First-principles data

According to fully quasi-harmonic phonons in HSE06 (with r2SCAN's k-mesh correction), La3GaO6 in Cmc21 has an average linear thermal expansion coefficient at 300 K (HSE06, full QHA) of 10.6 ppm/K.
At the fully quasi-harmonic phonons in HSE06 (with r2SCAN's k-mesh correction) level, Ga4Si3P4N12 in P-43n, No. 218 shows an average linear thermal expansion coefficient at 300 K (HSE06, full QHA) of 2.1 ppm/K.
According to fully quasi-harmonic phonons in HSE06 (with r2SCAN's k-mesh correction), AlSb in F-43m has an average linear thermal expansion coefficient at 300 K (HSE06, full QHA) of 4.3 ppm/K. When AlSb (F-43m) is measured, the linear thermal expansion coefficient is 3.7 10⁻⁶/K (zincblende, 300 K).
According to fully quasi-harmonic phonons in HSE06 (with r2SCAN's k-mesh correction), Cu2Ag6Zn3Si2 in I-43m, No. 217 has an average linear thermal expansion coefficient at 300 K (HSE06, full QHA) of 25.9 ppm/K.